Relaxed structures from a DFT study of these cases:
- a 2-atom Sb cluster on Al(111)
- a single Sb adatom on Al(111)
- a 3-atom Sb cluster on Al(111)
- a 4-atom Sb cluster on Al(111)
- a 5-atom Sb cluster on Al(111)
- a 6-atom Sb cluster on Al(111)

They can include metastable forms and reference structures, such as a clean host or a free molecule. Learned potentials proposed many of the starting structures, and made any amorphous part.

A slab (Al64Sb5), relaxed in PBEsol with the first 32 atoms held:
69
Lattice="11.3542 0 0 5.6771 9.833 0 0 0 25.558" pbc="T T F"
Al 1.419 0.819 2.012
Al 4.258 0.819 2.012
Al 7.096 0.819 2.012
Al 9.935 0.819 2.012
Al 2.838 3.277 2.012
Al 5.677 3.277 2.012
Al 8.516 3.277 2.012
Al 11.354 3.277 2.012
Al 4.258 5.735 2.012
Al 7.096 5.735 2.012
Al 9.935 5.735 2.012
Al 12.773 5.735 2.012
Al 5.677 8.194 2.012
Al 8.516 8.194 2.012
Al 11.354 8.194 2.012
Al 14.193 8.194 2.012
Al 2.838 1.639 4.33
Al 5.677 1.639 4.33
Al 8.516 1.639 4.33
Al 11.354 1.639 4.33
Al 4.258 4.097 4.33
Al 7.096 4.097 4.33
Al 9.935 4.097 4.33
Al 12.773 4.097 4.33
Al 5.677 6.556 4.33
Al 8.516 6.556 4.33
Al 11.354 6.556 4.33
Al 14.193 6.556 4.33
Al 7.096 9.014 4.33
Al 9.935 9.014 4.33
Al 12.773 9.014 4.33
Al 15.613 9.014 4.33
Al 5.687 -0.001 6.552
Al 8.54 0.002 6.591
Al 1.424 2.462 6.575
Al 4.271 2.48 6.631
Al 7.125 2.48 6.62
Al 9.94 2.462 6.6
Al 11.357 4.927 6.599
Al 9.957 7.347 6.645
Al 7.124 7.386 6.626
Al 15.609 7.382 6.566
Al 8.515 9.827 6.623
Al 0.029 0 6.689
Al 2.862 4.92 6.656
Al 5.686 4.903 6.667
Al 8.515 4.916 6.665
Al 12.786 7.381 6.663
Al 4.274 0.807 8.852
Al 7.104 0.838 8.861
Al 9.922 0.812 8.94
Al 11.327 3.242 8.88
Al 12.765 5.602 8.92
Al 4.238 5.806 8.934
Al 7.034 5.795 8.879
Al 5.571 8.165 8.947
Al 11.336 8.291 8.921
Al 1.435 0.857 8.997
Al 2.788 3.192 8.972
Al 5.693 3.197 8.952
Al 8.537 3.223 9.031
Al 9.927 5.664 8.95
Al 8.6 8.169 8.961
Al 14.154 8.226 8.986
Sb 4.295 4.187 11.099
Sb 12.424 7.104 11.106
Sb 6.967 8.97 11.099
Sb 7.395 4.503 11.241
Sb 9.35 6.83 11.413

A slab (Al64Sb6), relaxed in r2SCAN+rVV10 with the first 32 atoms held:
70
Lattice="11.284 0 0 5.642 9.7722 0 0 0 25.4" pbc="T T F"
Al 1.41 0.814 2
Al 4.232 0.814 2
Al 7.052 0.814 2
Al 9.874 0.814 2
Al 2.821 3.257 2
Al 5.642 3.257 2
Al 8.463 3.257 2
Al 11.284 3.257 2
Al 4.232 5.7 2
Al 7.052 5.7 2
Al 9.874 5.7 2
Al 12.694 5.7 2
Al 5.642 8.143 2
Al 8.463 8.143 2
Al 11.284 8.143 2
Al 14.105 8.143 2
Al 2.821 1.629 4.303
Al 5.642 1.629 4.303
Al 8.463 1.629 4.303
Al 11.284 1.629 4.303
Al 4.232 4.072 4.303
Al 7.052 4.072 4.303
Al 9.874 4.072 4.303
Al 12.694 4.072 4.303
Al 5.642 6.515 4.303
Al 8.463 6.515 4.303
Al 11.284 6.515 4.303
Al 14.105 6.515 4.303
Al 7.052 8.958 4.303
Al 9.874 8.958 4.303
Al 12.694 8.958 4.303
Al 15.516 8.958 4.303
Al 9.886 2.45 6.538
Al 15.526 7.352 6.54
Al 0.028 0.017 6.628
Al 2.832 0 6.553
Al 8.479 0.002 6.629
Al 1.423 2.447 6.554
Al 4.236 2.454 6.604
Al 7.079 2.453 6.59
Al 2.836 4.895 6.621
Al 5.656 4.875 6.642
Al 8.469 4.9 6.645
Al 11.291 4.914 6.578
Al 7.083 7.333 6.575
Al 12.685 7.343 6.629
Al 11.312 9.764 6.574
Al 9.893 7.323 6.657
Al 4.226 0.777 8.835
Al 11.269 3.28 8.805
Al 1.431 0.816 8.944
Al 9.838 0.887 8.87
Al 2.746 3.192 8.927
Al 5.616 3.163 8.901
Al 8.473 3.232 8.936
Al 9.874 5.647 8.926
Al 7.007 5.73 8.889
Al 12.694 5.67 8.93
Al 4.213 5.766 8.899
Al 5.667 8.098 8.88
Al 14.111 8.101 8.857
Al 8.48 8.169 8.926
Al 11.263 8.175 8.937
Al 7.034 0.819 8.951
Sb 4.224 4.171 11.083
Sb 16.705 9.647 11.075
Sb 7.283 4.303 11.235
Sb 13.565 9.299 11.246
Sb 8.968 6.804 11.299
Sb 11.916 6.836 11.33

A slab (Al64Sb6), relaxed in r2SCAN+rVV10 with the first 32 atoms held:
70
Lattice="11.284 0 0 5.642 9.7722 0 0 0 25.4" pbc="T T F"
Al 1.41 0.814 2
Al 4.232 0.814 2
Al 7.052 0.814 2
Al 9.874 0.814 2
Al 2.821 3.257 2
Al 5.642 3.257 2
Al 8.463 3.257 2
Al 11.284 3.257 2
Al 4.232 5.7 2
Al 7.052 5.7 2
Al 9.874 5.7 2
Al 12.694 5.7 2
Al 5.642 8.143 2
Al 8.463 8.143 2
Al 11.284 8.143 2
Al 14.105 8.143 2
Al 2.821 1.629 4.303
Al 5.642 1.629 4.303
Al 8.463 1.629 4.303
Al 11.284 1.629 4.303
Al 4.232 4.072 4.303
Al 7.052 4.072 4.303
Al 9.874 4.072 4.303
Al 12.694 4.072 4.303
Al 5.642 6.515 4.303
Al 8.463 6.515 4.303
Al 11.284 6.515 4.303
Al 14.105 6.515 4.303
Al 7.052 8.958 4.303
Al 9.874 8.958 4.303
Al 12.694 8.958 4.303
Al 15.516 8.958 4.303
Al 5.644 4.885 6.519
Al 11.284 9.768 6.51
Al 2.822 0.011 6.577
Al 8.462 0.011 6.582
Al 11.285 0.011 6.577
Al 4.208 2.441 6.602
Al 7.076 2.442 6.605
Al 8.473 4.895 6.615
Al 11.286 4.866 6.568
Al 14.098 4.894 6.613
Al 7.063 7.33 6.607
Al 9.856 7.311 6.607
Al 12.712 7.31 6.609
Al 15.506 7.33 6.604
Al 1.405 2.428 6.668
Al 9.882 2.428 6.673
Al 5.645 3.231 8.837
Al 11.281 8.11 8.818
Al 5.641 8.164 8.82
Al 4.289 0.731 8.87
Al 6.984 0.73 8.87
Al 1.431 0.781 8.937
Al 9.862 0.778 8.941
Al 2.825 3.336 8.92
Al 8.467 3.334 8.929
Al 4.291 5.663 8.888
Al 7 5.661 8.895
Al 9.922 5.678 8.941
Al 12.646 5.675 8.944
Al 8.487 8.177 8.887
Al 14.079 8.177 8.89
Al 11.289 3.279 8.956
Sb 8.213 1.72 11.054
Sb 3.115 1.764 11.072
Sb 8.26 6.63 11.107
Sb 14.288 6.6 11.089
Sb 11.341 1.554 11.353
Sb 5.651 8.22 11.499

A slab (Al64Sb6), relaxed in r2SCAN+rVV10 with the first 32 atoms held:
70
Lattice="11.284 0 0 5.642 9.7722 0 0 0 25.4" pbc="T T F"
Al 1.41 0.814 2
Al 4.232 0.814 2
Al 7.052 0.814 2
Al 9.874 0.814 2
Al 2.821 3.257 2
Al 5.642 3.257 2
Al 8.463 3.257 2
Al 11.284 3.257 2
Al 4.232 5.7 2
Al 7.052 5.7 2
Al 9.874 5.7 2
Al 12.694 5.7 2
Al 5.642 8.143 2
Al 8.463 8.143 2
Al 11.284 8.143 2
Al 14.105 8.143 2
Al 2.821 1.629 4.303
Al 5.642 1.629 4.303
Al 8.463 1.629 4.303
Al 11.284 1.629 4.303
Al 4.232 4.072 4.303
Al 7.052 4.072 4.303
Al 9.874 4.072 4.303
Al 12.694 4.072 4.303
Al 5.642 6.515 4.303
Al 8.463 6.515 4.303
Al 11.284 6.515 4.303
Al 14.105 6.515 4.303
Al 7.052 8.958 4.303
Al 9.874 8.958 4.303
Al 12.694 8.958 4.303
Al 15.516 8.958 4.303
Al 4.246 7.328 6.547
Al 12.692 7.325 6.55
Al 0.005 0.003 6.626
Al 2.818 0.003 6.607
Al 5.648 0.006 6.614
Al 8.455 0.009 6.572
Al 4.232 2.45 6.609
Al 7.079 2.444 6.566
Al 9.873 2.466 6.578
Al 12.691 2.455 6.562
Al 2.842 4.884 6.631
Al 5.652 4.881 6.643
Al 8.462 4.886 6.617
Al 11.283 4.915 6.607
Al 7.048 7.343 6.592
Al 9.881 7.327 6.569
Al 11.278 8.121 8.838
Al 14.098 8.114 8.809
Al 4.18 0.79 8.906
Al 9.865 0.811 8.874
Al 1.396 0.89 8.906
Al 2.774 3.228 8.927
Al 5.664 3.157 8.875
Al 11.25 3.294 8.889
Al 7.053 5.71 8.886
Al 9.869 5.724 8.95
Al 12.714 5.706 8.895
Al 4.224 5.751 8.946
Al 5.557 8.111 8.937
Al 8.428 8.132 8.854
Al 7.102 0.79 8.972
Al 8.486 3.233 8.96
Sb 4.426 4.166 11.135
Sb 6.951 8.929 11.13
Sb 11.19 9.736 11.158
Sb 7.398 4.474 11.343
Sb 10.95 6.728 11.384
Sb 8.35 6.899 12.612

A slab (Al64Sb6), relaxed in r2SCAN+rVV10 with the first 32 atoms held:
70
Lattice="11.284 0 0 5.642 9.7722 0 0 0 25.4" pbc="T T F"
Al 1.41 0.814 2
Al 4.232 0.814 2
Al 7.052 0.814 2
Al 9.874 0.814 2
Al 2.821 3.257 2
Al 5.642 3.257 2
Al 8.463 3.257 2
Al 11.284 3.257 2
Al 4.232 5.7 2
Al 7.052 5.7 2
Al 9.874 5.7 2
Al 12.694 5.7 2
Al 5.642 8.143 2
Al 8.463 8.143 2
Al 11.284 8.143 2
Al 14.105 8.143 2
Al 2.821 1.629 4.303
Al 5.642 1.629 4.303
Al 8.463 1.629 4.303
Al 11.284 1.629 4.303
Al 4.232 4.072 4.303
Al 7.052 4.072 4.303
Al 9.874 4.072 4.303
Al 12.694 4.072 4.303
Al 5.642 6.515 4.303
Al 8.463 6.515 4.303
Al 11.284 6.515 4.303
Al 14.105 6.515 4.303
Al 7.052 8.958 4.303
Al 9.874 8.958 4.303
Al 12.694 8.958 4.303
Al 15.516 8.958 4.303
Al 4.237 2.449 6.542
Al 11.278 4.884 6.526
Al 2.827 0 6.554
Al 11.294 0.022 6.612
Al 1.418 2.421 6.599
Al 9.871 2.433 6.603
Al 7.054 2.456 6.604
Al 5.657 4.892 6.619
Al 8.457 4.891 6.649
Al 14.11 4.897 6.589
Al 4.233 7.323 6.551
Al 7.064 7.324 6.559
Al 9.888 7.318 6.578
Al 12.7 7.336 6.624
Al 11.308 9.756 6.619
Al 14.098 9.762 6.592
Al 2.838 3.244 8.836
Al 12.677 5.672 8.832
Al 1.492 0.8 8.948
Al 4.241 0.814 8.859
Al 9.81 0.805 8.913
Al 7.032 0.863 8.907
Al 8.494 3.232 8.918
Al 5.584 3.252 8.886
Al 11.293 3.269 8.856
Al 4.226 5.698 8.91
Al 9.897 5.7 8.902
Al 8.467 8.147 8.862
Al 11.23 8.129 8.928
Al 14.169 8.142 8.882
Al 5.648 8.167 8.861
Al 7.013 5.771 8.965
Sb 11.293 1.625 11.127
Sb 7.288 4.155 11.184
Sb 12.724 8.564 11.155
Sb 13.718 5.75 11.343
Sb 9.54 5.939 11.602
Sb 11.56 4.182 12.543

A slab (Al64Sb6), relaxed in RPBE with the first 32 atoms held:
70
Lattice="11.4993 0 0 5.7497 9.9587 0 0 0 25.8846" pbc="T T F"
Al 1.437 0.83 2.038
Al 4.313 0.83 2.038
Al 7.187 0.83 2.038
Al 10.062 0.83 2.038
Al 2.875 3.319 2.038
Al 5.75 3.319 2.038
Al 8.624 3.319 2.038
Al 11.499 3.319 2.038
Al 4.313 5.809 2.038
Al 7.187 5.809 2.038
Al 10.062 5.809 2.038
Al 12.936 5.809 2.038
Al 5.75 8.298 2.038
Al 8.625 8.298 2.038
Al 11.499 8.298 2.038
Al 14.374 8.298 2.038
Al 2.875 1.66 4.385
Al 5.75 1.66 4.385
Al 8.625 1.66 4.385
Al 11.499 1.66 4.385
Al 4.313 4.15 4.385
Al 7.187 4.15 4.385
Al 10.062 4.15 4.385
Al 12.936 4.15 4.385
Al 5.75 6.639 4.385
Al 8.625 6.639 4.385
Al 11.499 6.639 4.385
Al 14.374 6.639 4.385
Al 7.187 9.129 4.385
Al 10.062 9.129 4.385
Al 12.936 9.129 4.385
Al 15.812 9.129 4.385
Al 5.752 4.978 6.621
Al 11.499 9.955 6.613
Al 2.876 0.018 6.69
Al 8.624 0.019 6.695
Al 11.501 0.01 6.677
Al 4.281 2.49 6.715
Al 7.219 2.491 6.717
Al 8.634 4.994 6.733
Al 11.501 4.952 6.666
Al 14.367 4.992 6.73
Al 7.202 7.472 6.725
Al 10.04 7.452 6.717
Al 12.959 7.451 6.718
Al 15.798 7.472 6.721
Al 1.431 2.472 6.792
Al 10.071 2.473 6.797
Al 4.379 0.749 9.02
Al 7.109 0.753 9.019
Al 5.749 3.296 8.963
Al 4.383 5.772 9.035
Al 7.121 5.769 9.043
Al 5.748 8.318 8.953
Al 11.496 8.276 8.951
Al 8.653 8.352 9.044
Al 14.34 8.355 9.044
Al 1.45 0.785 9.095
Al 10.062 0.781 9.097
Al 11.503 3.34 9.11
Al 2.868 3.424 9.077
Al 8.634 3.422 9.088
Al 10.12 5.791 9.087
Al 12.878 5.79 9.09
Sb 3.151 1.805 11.236
Sb 8.393 1.761 11.22
Sb 14.562 6.734 11.249
Sb 8.42 6.752 11.266
Sb 11.555 1.547 11.552
Sb 5.761 8.362 11.665

A slab (Al64Sb6), relaxed in PBEsol with the first 32 atoms held:
70
Lattice="11.3542 0 0 5.6771 9.833 0 0 0 25.558" pbc="T T F"
Al 1.419 0.819 2.012
Al 4.258 0.819 2.012
Al 7.096 0.819 2.012
Al 9.935 0.819 2.012
Al 2.838 3.277 2.012
Al 5.677 3.277 2.012
Al 8.516 3.277 2.012
Al 11.354 3.277 2.012
Al 4.258 5.735 2.012
Al 7.096 5.735 2.012
Al 9.935 5.735 2.012
Al 12.773 5.735 2.012
Al 5.677 8.194 2.012
Al 8.516 8.194 2.012
Al 11.354 8.194 2.012
Al 14.193 8.194 2.012
Al 2.838 1.639 4.33
Al 5.677 1.639 4.33
Al 8.516 1.639 4.33
Al 11.354 1.639 4.33
Al 4.258 4.097 4.33
Al 7.096 4.097 4.33
Al 9.935 4.097 4.33
Al 12.773 4.097 4.33
Al 5.677 6.556 4.33
Al 8.516 6.556 4.33
Al 11.354 6.556 4.33
Al 14.193 6.556 4.33
Al 7.096 9.014 4.33
Al 9.935 9.014 4.33
Al 12.773 9.014 4.33
Al 15.613 9.014 4.33
Al 5.679 4.909 6.548
Al 11.354 9.827 6.54
Al 2.842 0.017 6.606
Al 8.512 0.018 6.609
Al 11.356 0.015 6.589
Al 4.232 2.459 6.641
Al 7.122 2.461 6.642
Al 11.356 4.895 6.599
Al 14.183 4.928 6.648
Al 7.114 7.374 6.63
Al 9.919 7.357 6.644
Al 12.79 7.356 6.644
Al 15.595 7.374 6.628
Al 1.413 2.446 6.707
Al 9.944 2.447 6.71
Al 8.528 4.929 6.65
Al 5.676 8.207 8.81
Al 4.325 0.733 8.908
Al 7.021 0.737 8.908
Al 5.676 3.241 8.893
Al 4.326 5.693 8.921
Al 7.032 5.689 8.927
Al 8.54 8.244 8.926
Al 11.352 8.162 8.874
Al 14.164 8.246 8.928
Al 1.429 0.774 8.97
Al 9.934 0.77 8.969
Al 11.357 3.302 9.01
Al 2.831 3.376 8.972
Al 8.524 3.373 8.982
Al 9.988 5.716 8.996
Al 12.72 5.716 8.997
Sb 8.3 1.716 11.08
Sb 3.091 1.751 11.088
Sb 8.29 6.675 11.123
Sb 14.407 6.662 11.113
Sb 11.39 1.532 11.387
Sb 5.681 8.273 11.478

A slab (Al64Sb6), relaxed in RPBE with the first 32 atoms held:
70
Lattice="11.4993 0 0 5.7497 9.9587 0 0 0 25.8846" pbc="T T F"
Al 1.437 0.83 2.038
Al 4.313 0.83 2.038
Al 7.187 0.83 2.038
Al 10.062 0.83 2.038
Al 2.875 3.319 2.038
Al 5.75 3.319 2.038
Al 8.624 3.319 2.038
Al 11.499 3.319 2.038
Al 4.313 5.809 2.038
Al 7.187 5.809 2.038
Al 10.062 5.809 2.038
Al 12.936 5.809 2.038
Al 5.75 8.298 2.038
Al 8.625 8.298 2.038
Al 11.499 8.298 2.038
Al 14.374 8.298 2.038
Al 2.875 1.66 4.385
Al 5.75 1.66 4.385
Al 8.625 1.66 4.385
Al 11.499 1.66 4.385
Al 4.313 4.15 4.385
Al 7.187 4.15 4.385
Al 10.062 4.15 4.385
Al 12.936 4.15 4.385
Al 5.75 6.639 4.385
Al 8.625 6.639 4.385
Al 11.499 6.639 4.385
Al 14.374 6.639 4.385
Al 7.187 9.129 4.385
Al 10.062 9.129 4.385
Al 12.936 9.129 4.385
Al 15.812 9.129 4.385
Al 4.308 2.497 6.643
Al 11.494 4.979 6.637
Al 11.507 0.029 6.719
Al 1.44 2.467 6.718
Al 7.191 2.507 6.716
Al 10.062 2.477 6.725
Al 5.765 4.99 6.734
Al 14.373 4.993 6.705
Al 10.078 7.45 6.689
Al 4.312 7.461 6.656
Al 7.2 7.465 6.661
Al 11.526 9.932 6.73
Al 14.364 9.944 6.708
Al 8.63 9.956 6.654
Al 8.616 4.982 6.778
Al 12.941 7.472 6.757
Al 4.312 0.826 8.983
Al 2.877 3.309 8.979
Al 5.667 3.312 9.023
Al 11.501 3.345 9.023
Al 12.903 5.783 9
Al 5.749 8.337 8.987
Al 8.623 8.295 8.996
Al 14.447 8.287 9.047
Al 1.534 0.807 9.093
Al 9.976 0.813 9.074
Al 7.152 0.891 9.063
Al 8.663 3.29 9.083
Al 4.292 5.81 9.063
Al 10.08 5.803 9.069
Al 7.13 5.908 9.124
Al 11.415 8.274 9.092
Sb 11.524 1.634 11.288
Sb 7.405 4.258 11.344
Sb 12.945 8.713 11.326
Sb 13.925 5.855 11.557
Sb 9.709 6.033 11.806
Sb 11.753 4.243 12.752

A slab (Al64Sb6), relaxed in PBEsol with the first 32 atoms held:
70
Lattice="11.3542 0 0 5.6771 9.833 0 0 0 25.558" pbc="T T F"
Al 1.419 0.819 2.012
Al 4.258 0.819 2.012
Al 7.096 0.819 2.012
Al 9.935 0.819 2.012
Al 2.838 3.277 2.012
Al 5.677 3.277 2.012
Al 8.516 3.277 2.012
Al 11.354 3.277 2.012
Al 4.258 5.735 2.012
Al 7.096 5.735 2.012
Al 9.935 5.735 2.012
Al 12.773 5.735 2.012
Al 5.677 8.194 2.012
Al 8.516 8.194 2.012
Al 11.354 8.194 2.012
Al 14.193 8.194 2.012
Al 2.838 1.639 4.33
Al 5.677 1.639 4.33
Al 8.516 1.639 4.33
Al 11.354 1.639 4.33
Al 4.258 4.097 4.33
Al 7.096 4.097 4.33
Al 9.935 4.097 4.33
Al 12.773 4.097 4.33
Al 5.677 6.556 4.33
Al 8.516 6.556 4.33
Al 11.354 6.556 4.33
Al 14.193 6.556 4.33
Al 7.096 9.014 4.33
Al 9.935 9.014 4.33
Al 12.773 9.014 4.33
Al 15.613 9.014 4.33
Al 11.353 4.911 6.54
Al 11.362 0.024 6.644
Al 1.428 2.436 6.64
Al 9.936 2.442 6.638
Al 4.256 2.465 6.582
Al 7.095 2.468 6.645
Al 2.846 4.925 6.628
Al 4.262 7.367 6.582
Al 7.107 7.376 6.589
Al 9.944 7.365 6.603
Al 8.521 9.832 6.587
Al 14.178 9.821 6.628
Al 5.689 4.922 6.656
Al 8.499 4.913 6.671
Al 12.778 7.383 6.657
Al 11.377 9.816 6.658
Al 4.257 0.818 8.904
Al 2.843 3.273 8.908
Al 5.608 3.274 8.946
Al 11.363 3.307 8.902
Al 9.958 5.719 8.882
Al 12.736 5.717 8.854
Al 5.676 8.234 8.906
Al 8.513 8.193 8.918
Al 14.258 8.18 8.925
Al 1.504 0.802 8.986
Al 9.847 0.797 8.96
Al 7.061 0.874 8.988
Al 8.563 3.244 8.957
Al 4.25 5.739 8.964
Al 7.05 5.832 8.991
Al 11.269 8.166 8.962
Sb 11.349 1.637 11.139
Sb 7.354 4.223 11.186
Sb 12.765 8.583 11.173
Sb 13.781 5.773 11.353
Sb 9.608 6.039 11.553
Sb 11.589 4.233 12.483
